OFR2 predicts that Mg₂Zn₃SSe₄ in No. 160 has a volume per atom of 22.9 A^3/atom.